Simulation summary

Compound  Symmetry  Case  measured  Method  Remark  Result
MgPt3  #221  -  -  SCAN+rVV10  -  electronic DOS in a window of about ±0.2 eV centered on the Fermi energy 0.717 states/eV per atom; average electron speed at the Fermi level 5.240 10⁵ m/s
RbZn4P3  R-3m  Si substituting for P (4-fold site), 1 in 12  -  r2SCAN+D3(BJ)  doubtful: the moment doesn't fit the electron count, so bands are partly filled on this k-mesh  cell spin magnetic moment 0.556 μB; highest spin magnetic moment among all atomic sites 0.079 μB
MgPb4S4Se  #8  substitutional iodine on the sulfur site (site 4 of 4), site fraction 1/12  -  HSE06  -  calculated max. energy gap near E_F 0.835 eV; calculated occupied-unoccupied gap 0.000 eV
Pd2Ni2Zn3  #166  -  -  HSE06  -  electronic DOS in a window of about ±0.2 eV centered on the Fermi energy 0.327 states/eV per atom
NbRuFePt  #47  neutral antisite niobium on the ruthenium sublattice, 32-site supercell  -  r2SCAN  -  mean radial displacement of the defect's first coordination shell (positive outward) 0.061 Å; maximum displacement of a host atom from its unrelaxed position 0.117 Å
Rh3In2S2  #166  -  -  PBEsol  -  volume 17.4 Å3/atom
Ta2NbW3  #65  neutral antisite niobium on the tungsten sublattice (next to 2 Nb and 6 Ta), 36-site supercell  -  r2SCAN+SOC  -  electronic DOS in a window of about ±0.4 eV centered on the Fermi energy 0.761 states/eV per atom
alpha-TiAu  -  -  -  WC  -  electronic DOS in a window of about ±0.4 eV centered on the Fermi energy 0.610 states/eV per atom
InSbSe  -  nanosheet  -  HSEsol  doubtful  ionization potential (IP) 5.67 eV
Zn2ZrTiSn2O10  #8  -  -  SevenNet-0 (machine-learned potential)  -  isotropic shear modulus μ (Hill approximation) 45.59 GPa; aggregate Young's modulus Y (VRH) 123.5 GPa; maximum phonon frequency at Γ (simulation cell) 697.2 cm^-1; energy of mixing ΔE_mix (reference states: Zn2ZrTi3O10 and Zn2ZrSn3O10, both in space group Cm) 15.91 meV/atom; ν_H 0.354; longitudinal sound speed in the polycrystalline material 6.232 km s⁻¹
Ba4Pd3Cu  Pmm2  -  -  r2SCAN  -  electronic DOS in a window of about ±0.4 eV centered on the Fermi energy 0.457 states/eV per atom
V2SiO5  #141  substitutional zirconium on the vanadium site, site fraction 1/8  -  r2SCAN+D3(BJ)-ATM  -  energy of substitution -2.29 eV
Rb2LiRhH6  #164  neutral lithium vacancy, 60-site supercell  -  r2SCAN  -  cell spin magnetic moment 1 μB; highest spin magnetic moment among all atomic sites 0.189 μB
AgGa6Sn  #123  neutral tin vacancy, 32-site supercell  -  r2SCAN  -  mean radial displacement of the defect's first coordination shell (positive outward) -0.309 Å; maximum displacement of a host atom from its unrelaxed position 1.006 Å
TaW3S5Se3  #6  neutral sulfur vacancy (site 5 of 5), 24-atom supercell, referenced to the pure elements  -  LDA  doubtful: it includes the strain energy of another functional's geometry  defect formation energy 3.79 eV
demicheleite-(Cl) (BiSCl)  -  -  band gap 1.89 eV (SbSI type)  rev-vdW-DF2  -  calculated max. energy gap near E_F 1.763 eV; calculated occupied-unoccupied gap 1.763 eV